DFT results

Formula & Symmetry & System & Method & Remark & Surface energy σ [J m-2] \\
\hline
Sc4As3 & P4/nmm & (111) surface & r²SCAN+rVV10 & - & 1.06 \\
(0001)-oriented trigonal HgReCl$_{6}$ surface & P$\bar{3}$1c & - & r²SCAN+rVV10 & - & 0.10 \\
Li2Mg3VMo6N12 & P-31m & (11-20) surface & DFT-r2SCAN & - & 2.49 \\
(100)-oriented monoclinic Sr$_{4}$Ni$_{2}$O$_{7}$ surface & C2/m & - & DFT-r2SCAN & - & 0.68 \\
(201)-oriented tetragonal Gd$_{2}$Ni$_{2}$O$_{5}$ surface & P4/mmm & - & r²SCAN+U & perhaps lowered by a distortion & 0.69 \\
(10$\bar{2}$)-oriented monoclinic La$_{2}$Co$_{3}$O$_{7}$ surface & P2$_{1}$ & - & DFT-r2SCAN & - & 0.79 \\
(100)-oriented tetragonal Mn$_{4}$N$_{3}$ surface & I4/mmm & - & DFT-r2SCAN & - & 0.85 \\
(201)-oriented CuAu-type NaBi surface & - & - & r²SCAN+rVV10 & - & 0.46 \\
(110)-oriented zincblende mercury selenide surface & F$\bar{4}$3m & - & r²SCAN+rVV10 & - & 0.31 \\
(011)-oriented orthorhombic praseodymium trihydride surface & Imm2 & - & DFT-r2SCAN & - & 0.61 \\
(107)-oriented orthorhombic Sr$_{2}$FeTi$_{2}$N$_{5}$ surface & Immm & - & DFT-r2SCAN & - & 1.30 \\
(015)-oriented orthorhombic W$_{2}$MnB$_{4}$ surface & Immm & - & DFT-r2SCAN & - & 2.11 \\
AgScS2 & P3m1 & (01-11) surface & DFT-r2SCAN & - & 0.41 \\
(210)-oriented cubic Cs$_{6}$CaSn$_{8}$ surface & Pa$\bar{3}$ & - & DFT-r2SCAN & - & 0.23 \\
(02$\bar{2}$1)-oriented rhombohedral sulfur surface & R$\bar{3}$ & - & r²SCAN+D4 & - & 0.15 \\
(21$\bar{3}$1)-oriented hexagonal Nb$_{3}$Mn$_{3}$BeSi$_{2}$ surface & P$\bar{6}$2m & - & DFT-r2SCAN & - & 2.51 \\
(110)-oriented B20 manganese monosilicide surface & - & - & DFT-PBEsol & - & 2.58 \\
Sm2MnCo3Si4 & P-4m2 & (104) surface & DFT-r2SCAN & - & 1.69 \\
K2SiC23N(PF6)F6 & P1 & (010) surface, another cut & r²SCAN+rVV10 & may be polar & 0.25 \\
(101)-oriented triclinic MoB$_{2}$O$_{6}$ surface & P1 & - & DFT-r2SCAN & perhaps lowered by a distortion & 0.94 \\
(0001)-oriented trigonal Ti$_{2}$MoFe$_{6}$ surface & P3m1 & - & DFT-r2SCAN & - & 2.59 \\
(114)-oriented tetragonal LiAgFe$_{2}$Te$_{4}$ surface & I$\bar{4}$ & - & r²SCAN+rVV10 & may be polar & 0.47 \\
(11$\bar{2}$3)-oriented rhombohedral Mn$_{2}$Fe$_{2}$Co surface & R$\bar{3}$m & - & DFT-r2SCAN & - & 2.11 \\
(001)-oriented tetragonal Li$_{2}$Al$_{3}$AsS$_{4}$ surface & I$\bar{4}$m2 & - & DFT-r2SCAN & - & 0.55 \\
(210)-oriented orthorhombic CoNiB surface & Pnma & - & DFT-r2SCAN & - & 2.35 \\
(010)-oriented orthorhombic cobalt monosilicide surface & Pnma & - & DFT-r2SCAN & - & 2.30 \\
ZrMoN2 & Pnma & (111) surface & DFT-r2SCAN & - & 2.09 \\
(102)-oriented tetragonal Sc$_{2}$PtAl surface & P4/mmm & - & DFT-r2SCAN & - & 1.29 \\
(110)-oriented cubic NbVMn$_{4}$ surface & F$\bar{4}$3m & - & DFT-r2SCAN & - & 2.12 \\
SbO2 & Cc & (110) surface & DFT-r2SCAN & - & 0.43 \\
TaNb3Mn8AlSn3 & Pm-3m & (110) surface & DFT-r2SCAN & - & 1.54 \\
(10$\bar{1}$0)-oriented trigonal Hf$_{8}$N$_{7}$ surface & P$\bar{3}$m1 & - & DFT-r2SCAN & - & 2.23 \\